Relaxed structures from a DFT study of these cases:
- MoCl5 adsorbed on a full inhibitor layer of (dimethylamino)dimethyl(octyl)silane (bound by SiMe2(nOct)(NMe2) + H* → SiC10H23* + C2H7N; 2.8 per nm²) on amorphous SiO2 with 4.1 OH per nm²
- the reaction O-[C10H23Si]* + MoCl5 → O-MoCl4* + [C10H23Si]Cl at a full inhibitor layer of (dimethylamino)dimethyl(octyl)silane (bound by SiMe2(nOct)(NMe2) + H* → SiC10H23* + C2H7N; 2.8 per nm²) on amorphous SiO2 with 4.1 OH per nm²
- the reaction O-H* + MoCl5 → O-MoCl4* + HCl at a full inhibitor layer of (dimethylamino)dimethyl(octyl)silane (bound by SiMe2(nOct)(NMe2) + H* → SiC10H23* + C2H7N; 2.8 per nm²) on amorphous SiO2 with 4.1 OH per nm²
- MoCl5 adsorbed on a full inhibitor layer of (dimethylamino)dimethyl(octyl)silane (bound by SiMe2(nOct)(NMe2) + H* → SiC10H23* + C2H7N; 2.8 per nm²), less one molecule per cell, on amorphous SiO2 with 4.1 OH per nm²
- the reaction O-H* + MoCl5 → O-MoCl4* + HCl at a full inhibitor layer of (dimethylamino)dimethyl(octyl)silane (bound by SiMe2(nOct)(NMe2) + H* → SiC10H23* + C2H7N; 2.8 per nm²), less one molecule per cell, on amorphous SiO2 with 4.1 OH per nm²
- the reaction O-[C10H23Si]* + MoCl5 → O-MoCl4* + [C10H23Si]Cl at a full inhibitor layer of (dimethylamino)dimethyl(octyl)silane (bound by SiMe2(nOct)(NMe2) + H* → SiC10H23* + C2H7N; 2.8 per nm²), less one molecule per cell, on amorphous SiO2 with 4.1 OH per nm²

They can include metastable forms and reference structures, such as a clean host or a free molecule. Learned potentials proposed many of the starting structures, and made any amorphous part.

A slab (C40H100O60Si33), relaxed in r2SCAN+rVV10 with the first 34 atoms held:
233
Lattice="12.0481 0 0 -0.1842 12.0409 0 0 0 37.5" pbc="T T F"
H 6.495 8.504 6
H 1.397 2.37 6.221
H 5.891 4.253 6.189
H 11.44 11.547 6.236
O 0.269 11.591 6.618
O 0.771 2.226 6.933
O 8.161 3.645 7.092
H 10.633 4.226 7.212
Si 6.606 3.958 7.436
Si 6.571 8.685 7.449
Si 0.771 0.764 7.654
O 7.192 10.182 7.743
H 2.94 4.14 7.884
Si 9.444 3.98 8.027
O 5.941 2.668 8.148
O 7.549 7.546 8.092
O 5.076 8.57 8.086
O 2.237 0.405 8.21
O 6.488 5.182 8.481
O 9.145 0.083 8.704
O 11.695 0.874 8.784
O 9.067 5.368 8.81
O 3.884 10.753 8.875
O 9.703 2.679 8.951
Si 7.654 6.183 8.968
Si 7.948 10.878 9.001
Si 3.326 0.06 9.347
Si 10.2 1.178 9.301
Si 4.285 9.267 9.312
O 8.806 9.659 9.647
O 2.968 8.441 9.835
O 6.863 11.426 10.101
O 5.329 9.28 10.562
O 2.308 11.819 10.685
Si 3.004 4.291 9.331
O 3.017 5.888 9.451
O 4.476 1.161 9.664
Si 5.365 2.517 9.672
O 4.37 3.738 9.992
O 1.786 3.602 10.157
O 7.307 6.44 10.526
Si 2.859 7.016 10.563
O 6.526 2.645 10.819
O 10.316 1.08 10.91
Si 9.209 9.468 11.207
O 1.415 6.79 11.264
O 10.707 9.973 11.45
O 11.723 3.23 11.586
O 4.144 7.019 11.568
Si 1.289 3.307 11.675
O 9.001 7.959 11.721
Si 7.101 11.459 11.709
O 9.041 3.142 11.833
Si 4.962 8.397 11.907
Si 10.449 2.314 11.966
Si 7.584 2.442 12.037
Si 7.657 7.083 11.961
Si 1.993 0.292 12.127
O 7.869 0.858 12.102
O 8.212 10.373 12.087
O 1.971 1.924 12.219
O 0.306 11.82 12.323
O 6.404 7.991 12.507
O 1.678 4.575 12.641
Si 1.158 6.124 12.722
O 5.85 11.188 12.701
O 3.939 9.23 12.842
Si 11.429 10.583 12.758
O 7.949 5.993 13.106
O 11.684 6.187 13.278
O 0.285 9.352 13.295
O 2.718 11.611 13.263
O 10.734 1.77 13.458
O 7.101 2.809 13.554
O 1.949 7.155 13.719
O 10.359 11.193 13.821
Si 3.333 10.266 13.93
Si 1.152 8.456 14.33
Si 5.933 11.209 14.348
Si 10.263 0.619 14.5
Si 8.284 6.235 14.687
O 6.174 0.699 14.822
O 8.717 0.976 14.816
Si 7.336 1.811 14.832
H 4.376 5.9 14.817
Si 11.241 6.546 14.827
O 9.705 7.012 14.801
H 7.182 9.391 14.845
O 2.273 9.476 14.882
O 7.16 10.353 14.943
O 4.522 10.682 14.917
H 2.106 3.751 15.253
O 7.142 7.203 15.318
H 0.801 2.559 15.376
H 5.457 4.609 15.354
O 0.095 7.813 15.37
O 8.505 4.856 15.474
C 4.896 5.486 15.688
H 7.835 4.216 15.76
O 11.519 5.296 15.764
O 11.066 0.675 15.891
C 1.428 3.247 15.948
H 10.562 9.553 15.927
O 7.162 2.637 16.22
H 4.22 8.534 16.167
H 4.131 5.135 16.385
H 1.358 11.213 16.428
Si 5.981 6.796 16.453
H 2.038 2.649 16.629
H 9.146 10.212 16.737
C 10.225 10.056 16.831
Si 0.378 4.475 16.869
C 4.979 8.284 16.906
H 4.273 1.892 17.058
H 5.6 9.169 17.062
H 7.628 11.906 17.121
H 2.285 5.995 17.218
Si 11.102 11.66 17.17
H 5.897 11.66 17.348
H 10.576 2.969 17.439
C 0.899 11.516 17.375
H 8.802 7.174 17.542
H 1.437 0.499 17.559
C 6.952 0.159 17.726
Si 6.65 1.998 17.707
H 10.386 9.372 17.669
H 7.303 5.216 17.778
H 4.46 8.069 17.846
H 3.435 10.566 17.842
C 4.834 2.355 17.874
H 4.632 3.428 17.87
C 1.474 5.628 17.86
C 11.194 3.674 17.999
C 6.91 6.218 17.963
H 0.921 6.518 18.182
H 1.187 9.555 18.253
H 10.54 4.443 18.42
C 8.077 7.127 18.364
H 9.602 0.841 18.526
H 7.73 8.159 18.512
C 1.392 10.604 18.504
C 10.542 0.327 18.732
H 8.651 3.005 18.69
H 6.948 11.858 18.747
H 4.457 1.945 18.815
H 11.665 3.141 18.826
H 2.311 3.853 18.808
H 6.207 6.127 18.799
C 2.883 10.79 18.764
H 4.079 5.577 18.953
H 10.729 7.348 19.043
H 3.066 11.852 18.973
C 7.629 2.842 19.052
C 2.048 4.886 19.079
H 11.203 1.029 19.241
H 7.213 3.84 19.217
H 5.464 10.113 19.192
H 0.839 10.81 19.43
H 10.137 11.551 19.426
H 9.012 5.572 19.506
C 8.787 6.639 19.621
C 3.279 5.53 19.704
H 3.323 8.893 19.696
H 1.267 4.798 19.844
C 10.078 7.386 19.927
C 3.453 9.962 19.91
H 3.053 6.57 19.97
H 9.86 8.449 20.099
C 4.928 10.271 20.133
H 8.05 1.092 20.274
C 7.683 2.116 20.401
H 5.033 11.341 20.359
H 8.103 6.708 20.478
H 0.735 7.492 20.526
H 7.607 9.737 20.454
H 3.979 3.737 20.669
H 6.673 2.027 20.825
H 2.886 10.158 20.829
H 9.592 2.918 20.95
C 3.771 4.781 20.937
H 5.857 5.34 20.907
H 11.027 5.751 20.947
H 5.578 8.397 20.969
C 10.827 6.817 21.124
C 5.62 9.464 21.223
C 8.591 2.834 21.393
C 0.092 7.534 21.416
C 7.077 9.88 21.405
H 8.235 3.862 21.534
C 5 5.396 21.593
H -0.106 8.599 21.594
H 7.117 10.956 21.615
H 2.958 4.746 21.674
H 4.817 6.463 21.765
H 10.184 6.86 22.012
H 2.809 7.651 22.026
H 5.083 9.575 22.174
H 7.776 8.041 22.32
H 1.029 5.885 22.419
C 7.793 9.117 22.51
H 9.013 1.097 22.589
C 0.839 6.949 22.607
H 8.839 9.422 22.599
C 8.691 2.136 22.741
H 5.632 3.69 22.754
C 5.37 4.744 22.918
C 2.151 7.664 22.899
H 7.41 5.426 23.003
H 7.694 2.079 23.197
H 1.977 8.712 23.157
H 10.651 2.858 23.256
H 0.192 6.986 23.491
H 7.313 9.287 23.477
H 4.488 4.739 23.572
C 6.514 5.448 23.637
C 9.649 2.825 23.704
H 2.689 7.2 23.729
H 9.341 3.87 23.836
H 6.259 6.507 23.761
H 10.049 1.106 24.935
H 7.071 3.772 24.895
C 6.826 4.833 24.994
C 9.725 2.146 25.065
H 8.719 2.096 25.501
H 7.671 5.326 25.479
H 11.665 2.895 25.609
H 5.964 4.91 25.662
C 10.658 2.85 26.042
H 10.332 3.889 26.161
H 11.059 1.137 27.311
C 10.713 2.169 27.403
H 9.724 2.144 27.867
H 11.389 2.688 28.086

A slab (C40H100O60Si33), relaxed in r2SCAN+rVV10 with the first 34 atoms held:
233
Lattice="12.0481 0 0 -0.1842 12.0409 0 0 0 37.5" pbc="T T F"
H 6.495 8.504 6
H 1.397 2.37 6.221
H 5.891 4.253 6.189
H 11.44 11.547 6.236
O 0.269 11.591 6.618
O 0.771 2.226 6.933
O 8.161 3.645 7.092
H 10.633 4.226 7.212
Si 6.606 3.958 7.436
Si 6.571 8.685 7.449
Si 0.771 0.764 7.654
O 7.192 10.182 7.743
H 2.94 4.14 7.884
Si 9.444 3.98 8.027
O 5.941 2.668 8.148
O 7.549 7.546 8.092
O 5.076 8.57 8.086
O 2.237 0.405 8.21
O 6.488 5.182 8.481
O 9.145 0.083 8.704
O 11.695 0.874 8.784
O 9.067 5.368 8.81
O 3.884 10.753 8.875
O 9.703 2.679 8.951
Si 7.654 6.183 8.968
Si 7.948 10.878 9.001
Si 3.326 0.06 9.347
Si 10.2 1.178 9.301
Si 4.285 9.267 9.312
O 8.806 9.659 9.647
O 2.968 8.441 9.835
O 6.863 11.426 10.101
O 5.329 9.28 10.562
O 2.308 11.819 10.685
Si 3.006 4.3 9.329
O 3.028 5.896 9.462
O 4.475 1.16 9.661
Si 5.362 2.516 9.667
O 4.367 3.736 9.992
O 1.779 3.622 10.147
O 7.34 6.449 10.53
Si 2.853 7.023 10.574
O 6.532 2.641 10.798
O 10.321 1.084 10.91
Si 9.181 9.481 11.219
O 1.4 6.789 11.26
O 10.651 10.063 11.457
O 11.723 3.239 11.572
O 4.13 7.033 11.589
Si 1.292 3.321 11.666
Si 7.082 11.491 11.703
O 9.037 3.157 11.824
O 9.015 7.974 11.761
Si 10.445 2.328 11.948
Si 4.971 8.403 11.915
Si 7.579 2.446 12.025
Si 7.68 7.064 11.983
Si 2.002 0.319 12.123
O 7.912 0.867 12.065
O 8.156 10.362 12.112
O 2 1.951 12.202
O 0.288 11.912 12.306
O 6.418 7.968 12.497
O 1.663 4.586 12.641
Si 1.124 6.124 12.718
Si 11.421 10.668 12.738
O 5.819 11.286 12.685
O 3.949 9.281 12.812
O 7.977 5.93 13.081
O 0.325 9.439 13.181
O 11.641 6.149 13.276
O 2.708 11.629 13.264
O 10.724 1.837 13.463
O 7.036 2.8 13.512
O 1.875 7.183 13.713
Si 3.342 10.284 13.929
O 10.379 11.254 13.856
H 4.562 7.031 14.201
Si 1.111 8.527 14.26
H 7.859 10.194 14.259
Si 5.913 11.286 14.337
H 9.953 3.949 14.367
Si 10.255 0.694 14.524
Si 8.483 5.656 14.61
H 4.903 4.221 14.744
O 6.145 0.759 14.847
O 8.692 0.999 14.773
Si 7.319 1.876 14.845
O 9.115 4.166 14.784
Si 11.269 6.556 14.836
O 2.251 9.499 14.85
O 9.674 6.735 14.932
O 7.117 10.34 14.855
O 4.527 10.708 14.921
H 5.616 8.241 14.993
C 4.935 7.406 15.154
O -0.051 7.969 15.238
O 7.298 5.821 15.658
H 4.071 7.78 15.711
H 1.473 11.847 15.736
C 4.707 4.533 15.776
H 3.649 4.807 15.827
O 11.881 5.426 15.796
O 11.04 0.801 15.917
Si 5.728 6.051 16.131
H 10.805 9.75 16.134
O 7.165 2.659 16.231
H 4.876 3.673 16.415
C 1.34 12.035 16.808
H 1.794 1.049 16.947
H 1.8 3.463 16.974
C 10.83 10.217 17.116
Si 11.55 11.932 17.138
H 0.135 2.922 17.189
H 1.431 7.527 17.214
H 8.059 11.979 17.223
H 2.616 6.241 17.298
H 3.332 11.36 17.265
Si 0.315 5.356 17.391
H 2.134 10.1 17.374
H 9.804 10.248 17.496
H 6.337 11.708 17.477
C 0.897 3.604 17.575
C 2.31 11.156 17.605
C 1.679 6.6 17.741
C 7.386 0.232 17.832
Si 7.072 2.075 17.786
H 5.87 7.772 17.785
H 11.404 9.558 17.777
H 4.609 1.84 17.927
C 5.712 6.689 17.894
H 10.015 5.199 18.144
H 9.343 2.766 18.179
H 4.671 6.598 18.24
H 10.619 6.857 18.255
C 10.88 5.806 18.416
C 5.376 2.353 18.515
H 1.135 3.324 18.603
H 5.094 3.404 18.605
H 8.248 4.064 18.562
C 8.403 2.991 18.701
H 7.689 6.309 18.662
C 11.256 0.608 18.791
H 10.186 0.823 18.806
H 7.395 11.956 18.861
C 6.65 6.175 18.981
H 11.791 1.519 19.053
H 6.508 5.101 19.137
C 2.249 11.339 19.118
C 1.899 6.92 19.23
H 2.708 7.654 19.327
H 2.406 0.367 19.371
H 3.605 9.689 19.372
H 5.359 1.922 19.521
H 11.065 5.667 19.482
H 1.313 10.913 19.503
H 3.055 5.149 19.615
H 1.005 7.408 19.637
H 11.27 11.91 19.573
H 4.336 11.254 19.65
C 3.422 10.671 19.827
H 10.618 3.146 20.094
H 1.386 5.024 20.138
C 2.243 5.71 20.094
C 8.537 2.651 20.183
H 6.476 7.973 20.152
H 8.551 1.561 20.314
C 6.402 6.889 20.307
H 9.225 6.548 20.436
H 5.361 6.699 20.592
H 7.652 3 20.729
C 9.801 3.221 20.821
H 3.539 3.431 21.031
H 9.674 4.291 21.019
H 10.956 8.755 20.998
H 8.709 8.082 21.105
C 8.748 7.005 21.309
C 3.2 10.487 21.321
H 7.342 5.39 21.545
C 2.637 6.089 21.518
C 7.323 6.485 21.453
H 3.555 6.687 21.489
H 4.543 8.825 21.511
H 2.278 9.909 21.468
H 4.786 1.244 21.606
H 11.499 6.399 21.602
H 0.234 2.963 21.759
H 4.816 4.373 21.78
H 3.022 11.46 21.796
H 10.247 1.415 21.854
H 1.866 6.747 21.935
H 5.264 10.367 21.93
C 3.858 3.872 21.983
C 11.358 8.514 21.986
H 0.382 8.719 21.96
C 4.345 9.774 22.025
C 10.219 2.485 22.084
H 1.259 0.807 22.319
H 6.072 2.174 22.377
H 6.91 6.861 22.396
C 11.081 7.064 22.368
C 5.094 1.716 22.543
C 2.831 4.898 22.454
C 9.598 6.746 22.549
C 11.581 2.928 22.604
H 1.868 4.394 22.594
H 11.744 0.127 22.707
H 10.906 9.203 22.705
H 9.492 5.695 22.843
H 9.462 2.61 22.869
C 4.072 2.751 22.994
H 11.509 3.955 22.981
C 0.551 0.652 23.143
H 3.111 2.257 23.183
H 5.218 0.923 23.283
H 11.613 6.826 23.295
H 3.126 5.267 23.443
H 9.199 7.335 23.384
C 4.067 9.497 23.496
H 3.109 8.97 23.584
C 0.113 2.013 23.679
H 5.232 7.685 23.699
H 1.296 10.845 23.813
H 4.383 3.184 23.952
H 3.938 10.447 24.027
H 0.977 2.499 24.146
H 6.136 9.156 24.057
C 5.16 8.673 24.161
C 1.004 11.818 24.212
H 11.425 1.871 24.48
H 2.084 0.25 24.623
H 0.312 11.647 25.041
H 4.97 8.529 25.226

A slab (C40Cl5H100MoO60Si33, net moment 1 μB), relaxed in r2SCAN+rVV10 with the first 34 atoms held:
239
Lattice="12.0481 0 0 -0.1842 12.0409 0 0 0 35" pbc="T T F"
H 6.495 8.504 6
H 1.397 2.37 6.221
H 5.891 4.253 6.189
H 11.44 11.547 6.236
O 0.269 11.591 6.618
O 0.771 2.226 6.933
O 8.161 3.645 7.092
H 10.633 4.226 7.212
Si 6.606 3.958 7.436
Si 6.571 8.685 7.449
Si 0.771 0.764 7.654
O 7.192 10.182 7.743
H 2.94 4.14 7.884
Si 9.444 3.98 8.027
O 5.941 2.668 8.148
O 7.549 7.546 8.092
O 5.076 8.57 8.086
O 2.237 0.405 8.21
O 6.488 5.182 8.481
O 9.145 0.083 8.704
O 11.695 0.874 8.784
O 9.067 5.368 8.81
O 3.884 10.753 8.875
O 9.703 2.679 8.951
Si 7.654 6.183 8.968
Si 7.948 10.878 9.001
Si 3.326 0.06 9.346
Si 10.2 1.178 9.301
Si 4.285 9.267 9.312
O 8.806 9.659 9.647
O 2.968 8.441 9.835
O 6.863 11.426 10.101
O 5.329 9.28 10.562
O 2.308 11.819 10.685
Si 3.017 4.309 9.322
O 3.049 5.901 9.47
O 4.471 1.16 9.66
Si 5.354 2.515 9.658
O 4.37 3.738 9.991
O 1.786 3.618 10.118
O 7.308 6.409 10.53
Si 2.852 7.028 10.579
O 6.523 2.632 10.779
O 10.313 1.104 10.913
O 1.387 6.782 11.244
Si 9.217 9.451 11.198
O 11.719 3.29 11.496
O 10.687 10.022 11.463
Si 1.289 3.332 11.633
O 4.115 7.057 11.613
O 9.038 7.918 11.637
Si 7.12 11.46 11.727
O 9.008 3.18 11.765
Si 10.437 2.394 11.893
Si 4.991 8.41 11.929
Si 7.564 2.453 12.001
Si 7.71 7.041 11.963
Si 1.959 0.322 12.099
O 7.874 0.871 12.093
O 8.217 10.358 12.07
O 1.967 1.954 12.184
O 0.251 11.918 12.246
O 6.44 7.939 12.489
O 1.7 4.584 12.611
Si 1.131 6.112 12.704
Si 11.38 10.702 12.751
O 3.999 9.305 12.856
O 5.978 11.145 12.851
O 8.077 5.908 13.048
O 2.63 11.609 13.246
O 11.666 6.043 13.306
O 0.257 9.502 13.313
O 10.715 1.997 13.435
O 7.017 2.858 13.473
O 1.848 7.212 13.677
O 10.357 11.423 13.793
Si 3.295 10.294 13.93
H 4.785 4.385 14.014
H 4.518 7.005 14.055
H 9.833 3.669 14.34
Si 1.062 8.514 14.301
Si 10.32 0.832 14.504
Cl 9.127 8.909 14.507
Si 5.876 11.356 14.476
Si 8.478 5.483 14.569
O 8.99 3.935 14.727
H 8.256 9.866 14.679
O 6.218 0.866 14.794
Si 7.379 2.018 14.847
O 8.767 1.152 14.861
Si 11.342 6.382 14.888
O 2.246 9.466 14.87
O 4.407 10.878 14.929
H 5.571 8.096 14.993
C 4.599 4.373 15.093
O 9.751 6.355 15.079
C 4.871 7.262 15.051
H 3.539 4.616 15.226
O -0.063 7.846 15.258
H 4.762 3.36 15.446
O 6.881 10.485 15.45
O 7.213 5.643 15.523
H 3.995 7.592 15.615
O 11.289 0.944 15.776
H 2.137 0.053 15.934
O -0.011 5.307 15.85
Si 5.596 5.757 15.854
O 7.067 2.746 16.264
H 10.87 10.06 16.297
H 0.505 9.912 16.778
C 1.848 0.39 16.937
H 5.145 0.24 16.953
H 2.173 1.427 17.014
C 11.606 10.392 17.029
Si -0.003 0.205 17.07
H 6.941 0.157 17.109
H 0.796 2.942 17.059
H 2.24 3.939 17.118
Cl 7.941 8.139 17.3
H 3.961 2.358 17.445
Mo 6.976 10.126 17.403
Cl 8.856 11.432 17.42
Si 0.209 5.219 17.501
C 5.998 0.432 17.59
C 1.294 3.732 17.621
H 1.98 6.897 17.559
Cl 4.852 9.411 17.649
Si 6.383 2.272 17.696
C 5.435 6.095 17.699
H 5.497 7.189 17.688
H 0.408 7.637 17.738
H 3.454 11.555 17.717
H 10.029 4.2 17.765
H 4.486 3.965 17.928
H 2.083 10.525 17.89
H 4.397 5.914 18.01
H 11.296 9.999 18.001
C 2.399 11.571 17.975
C 4.674 2.908 18.06
C 1.021 6.801 18.091
H 9.994 5.902 18.234
C 10.585 4.982 18.29
H 7.429 5.567 18.33
H 10.6 1.754 18.361
H 5.863 0.066 18.604
C 11.396 1.052 18.617
H 1.513 3.368 18.623
H 8.426 1.722 18.836
C 6.421 5.618 18.759
H 0.135 1.616 19.116
C 7.621 2.428 19.078
H 4.46 2.653 19.105
H 8.088 3.416 19.109
H 6.181 4.607 19.093
H 10.988 0.337 19.335
H 10.66 4.695 19.342
C 2.299 11.984 19.442
H 2.919 5.573 19.528
H 2.76 1 19.552
C 1.262 6.944 19.6
H 6.616 7.559 19.669
Cl 7.142 10.268 19.747
H 1.775 7.895 19.789
H 1.27 11.898 19.806
H 4.224 11.127 19.895
C 6.449 6.525 19.986
H 0.302 7.013 20.125
C 2.091 5.815 20.206
H 2.879 10.069 20.216
H 1.487 4.903 20.275
C 3.207 11.113 20.304
H 6.463 1.127 20.379
C 7.039 2.06 20.448
H 8.496 6.118 20.482
H 5.464 6.518 20.47
H 6.325 2.828 20.773
C 7.525 6.147 20.993
H 8.882 1.205 21.143
H 4.331 4.795 21.364
H 7.349 5.129 21.367
C 8.1 1.872 21.526
H 3.26 7.057 21.508
C 2.669 6.134 21.577
H 8.587 2.834 21.732
H 7.754 8.13 21.753
C 3.283 11.483 21.779
H 3.887 0.452 21.884
C 3.555 5.016 22.11
H 5.124 10.412 22.073
H 2.968 4.095 22.214
C 7.602 7.124 22.159
H 2.275 11.521 22.211
H 1.86 6.343 22.287
H 3.69 9.491 22.471
H 7.115 0.295 22.596
H 9.669 6.781 22.646
C 4.14 10.489 22.555
H 6.636 7.15 22.679
C 7.526 1.29 22.811
H 6.02 4.244 23.039
H 6.679 1.903 23.145
C 8.7 6.793 23.161
H 8.43 9.639 23.272
C 4.229 5.348 23.435
H 4.703 6.334 23.358
H 10.127 9.193 23.433
H 8.542 5.775 23.539
H 9.401 0.589 23.601
C 5.278 4.322 23.842
C 8.542 1.182 23.94
H 4.809 3.334 23.918
C 9.16 9.184 23.944
C 4.331 10.827 24.027
H 4.825 11.802 24.113
H 8.933 2.181 24.174
H 3.472 5.438 24.224
C 8.768 7.764 24.339
H 6.125 9.638 24.276
H 3.352 10.934 24.508
H 4.643 8.8 24.732
H 7.795 7.781 24.845
C 5.15 9.769 24.754
H 9.242 9.828 24.822
H 7.408 11.59 24.958
C 5.98 4.664 25.148
H 6.464 5.642 25.084
H 9.485 7.386 25.074
C 7.964 0.552 25.199
H 6.748 3.928 25.395
H 7.087 1.126 25.527
H 5.324 10.033 25.799
H 5.272 4.7 25.979
H 9.675 11.975 25.997
C 8.96 0.454 26.346
H 9.285 1.461 26.63
H 7.917 10.75 27.301
C 8.204 11.773 27.558
H 7.494 0.24 27.929
H 8.923 11.722 28.377

A slab (C40Cl4H99MoO60Si33, net moment 1 μB), relaxed in r2SCAN+rVV10 with the first 34 atoms held:
237
Lattice="12.0481 0 0 -0.1842 12.0409 0 0 0 35" pbc="T T F"
H 6.495 8.504 6
H 1.397 2.37 6.221
H 5.891 4.253 6.189
H 11.44 11.547 6.236
O 0.269 11.591 6.618
O 0.771 2.226 6.933
O 8.161 3.645 7.092
H 10.633 4.226 7.212
Si 6.606 3.958 7.436
Si 6.571 8.685 7.449
Si 0.771 0.764 7.654
O 7.192 10.182 7.743
H 2.94 4.14 7.884
Si 9.444 3.98 8.027
O 5.941 2.668 8.148
O 7.549 7.546 8.092
O 5.076 8.57 8.086
O 2.237 0.405 8.21
O 6.488 5.182 8.481
O 9.145 0.083 8.704
O 11.695 0.874 8.784
O 9.067 5.368 8.81
O 3.884 10.753 8.875
O 9.703 2.679 8.951
Si 7.654 6.183 8.968
Si 7.948 10.878 9.001
Si 3.326 0.06 9.346
Si 10.2 1.178 9.301
Si 4.285 9.267 9.312
O 8.806 9.659 9.647
O 2.968 8.441 9.835
O 6.863 11.426 10.101
O 5.329 9.28 10.562
O 2.308 11.819 10.685
Si 3.015 4.302 9.324
O 3.052 5.897 9.454
O 4.475 1.159 9.662
Si 5.364 2.514 9.671
O 4.37 3.735 9.992
O 1.784 3.627 10.134
O 7.282 6.477 10.501
Si 2.862 7.021 10.565
O 6.506 2.638 10.832
O 10.296 1.084 10.907
O 1.403 6.785 11.233
Si 9.196 9.45 11.21
O 11.7 3.263 11.501
O 10.677 9.997 11.458
Si 1.265 3.323 11.64
O 4.128 7.044 11.593
O 9 7.94 11.743
Si 7.113 11.457 11.723
O 9.011 3.153 11.788
Si 10.431 2.355 11.918
Si 4.967 8.418 11.923
Si 7.65 7.055 11.954
Si 1.957 0.315 12.104
O 7.851 0.863 12.122
Si 7.567 2.449 12.05
O 8.218 10.366 12.096
O 1.953 1.947 12.189
O 0.25 11.893 12.252
O 6.413 7.975 12.505
O 1.64 4.579 12.628
Si 1.102 6.118 12.68
Si 11.398 10.659 12.738
O 3.934 9.297 12.815
O 5.93 11.134 12.793
O 7.903 5.827 12.96
O 11.605 6.147 13.185
O 0.305 9.45 13.228
O 2.633 11.616 13.262
O 10.762 1.852 13.407
O 7.093 2.846 13.561
O 1.834 7.163 13.702
H 4.434 6.931 13.93
Si 3.289 10.283 13.925
O 10.379 11.278 13.855
H 4.886 4.205 13.97
Si 1.069 8.495 14.276
Si 5.907 11.289 14.426
Si 10.342 0.739 14.501
Si 8.398 5.566 14.487
O 9.114 4.111 14.68
Si 11.165 6.514 14.725
O 6.226 0.796 14.797
O 9.566 6.679 14.768
O 8.798 1.098 14.857
Si 7.394 1.925 14.896
C 4.768 7.22 14.923
H 5.452 8.065 14.86
O 2.232 9.457 14.866
O 4.448 10.798 14.909
C 4.63 4.292 15.029
H 9.999 4.131 15.069
H 3.556 4.502 15.072
O -0.116 7.879 15.207
O 6.973 10.408 15.303
H 4.806 3.325 15.497
O 7.155 5.718 15.478
H 3.881 7.541 15.473
O 11.607 5.308 15.697
O 11.302 0.884 15.784
Si 5.52 5.758 15.766
H 1.92 11.981 15.797
O 7.142 2.631 16.338
H 10.715 10.132 16.299
H 0.839 2.934 16.523
Cl 8.693 8.446 16.743
C 1.89 0.188 16.842
H 2.146 4.087 16.777
H 0.263 9.739 16.889
H 6.256 11.944 16.876
H 2.297 1.192 17
Si 0.034 0.136 17.06
C 11.442 10.367 17.076
C 1.214 3.704 17.202
Mo 7.286 10.083 17.198
Si -0.029 5.078 17.304
Cl 5.219 9.25 17.414
H 3.432 11.075 17.391
H 4.888 0.36 17.487
H 1.61 6.889 17.463
Cl 8.727 11.783 17.509
H 9.898 3.843 17.642
C 5.276 5.976 17.614
C 5.949 0.378 17.727
H 4.247 3.118 17.741
H -0.013 7.477 17.743
H 1.961 10.236 17.692
Si 6.578 2.145 17.833
H 4.768 6.934 17.751
C 2.421 11.226 17.764
H 4.563 5.238 17.978
C 0.677 6.666 18.001
H 7.255 6.7 18.017
H 11.014 10.052 18.031
H 1.45 3.243 18.16
C 10.432 4.639 18.169
H 9.768 5.51 18.194
H 7.07 5.01 18.336
H 10.934 1.891 18.386
C 6.558 5.974 18.441
C 5.018 2.934 18.488
C 11.578 1.044 18.624
H 5.917 11.903 18.677
H 8.858 2.086 18.864
H 0.404 1.438 19.145
H 5.2 3.839 19.06
H 4.612 2.194 19.186
C 7.852 2.36 19.184
H 10.584 4.312 19.201
C 2.488 11.624 19.236
H 11.039 0.397 19.319
H 3.068 0.604 19.322
H 2.664 5.412 19.258
H 7.895 3.423 19.447
C 0.947 6.684 19.513
Cl 7.519 9.685 19.527
H 4.343 10.593 19.606
H 1.482 11.657 19.669
H 1.406 7.644 19.779
C 6.388 6.31 19.917
H 1.299 4.611 20.009
C 1.857 5.555 19.988
H 8.459 6.849 20.032
H 5.923 7.301 20.002
H 2.922 9.662 20.004
H -0.002 6.644 20.06
C 3.349 10.672 20.059
H 7.482 0.475 20.184
C 7.457 1.545 20.422
H 5.698 5.606 20.401
C 7.726 6.31 20.646
H 6.42 1.769 20.706
H 8.1 5.281 20.73
H 4.021 4.352 20.958
H 3.103 6.7 21.301
H 9.372 1.472 21.403
C 2.489 5.793 21.353
C 3.517 11.069 21.519
H 4.158 0.026 21.574
C 8.342 1.765 21.642
C 3.362 4.624 21.792
H 5.355 9.986 21.796
H 8.374 2.833 21.896
H 7.417 8.007 21.907
H 2.738 3.74 21.974
C 7.696 6.954 22.024
H 2.534 11.156 21.998
H 1.712 5.989 22.102
H 9.841 7.093 22.054
H 3.919 9.08 22.231
C 4.378 10.076 22.29
H 5.935 3.791 22.383
H 7.51 11.961 22.534
H 6.909 6.497 22.636
C 9.032 6.835 22.75
C 7.834 0.967 22.836
H 4.716 5.879 22.891
C 4.219 4.909 23.018
H 9.19 5.785 23.024
H 8.519 9.586 23.049
H 6.836 1.336 23.107
H 10.262 9.341 23.081
H 4.79 2.857 23.326
C 5.276 3.838 23.26
C 9.341 9.194 23.653
H 9.696 0.537 23.818
C 4.586 10.442 23.754
H 5.085 11.417 23.814
H 3.583 5.009 23.906
C 9.149 7.719 23.99
H 6.385 9.269 24.04
C 8.737 1.011 24.059
H 3.611 10.567 24.239
H 8.968 2.053 24.314
C 6.108 4.085 24.511
H 6.617 5.051 24.459
H 4.905 8.427 24.491
C 5.405 9.4 24.504
H 6.871 3.316 24.646
H 9.994 7.383 24.599
H 8.255 7.592 24.612
H 9.407 9.805 24.555
H 7.63 11.343 24.975
C 8.117 0.316 25.264
H 5.479 4.093 25.405
H 7.192 0.835 25.547
H 5.564 9.682 25.547
H 9.79 11.784 26.175
C 9.041 0.237 26.471
H 9.32 1.25 26.782
H 7.977 10.506 27.354
C 8.23 11.53 27.64
H 7.308 12.017 27.966
H 8.902 11.481 28.498
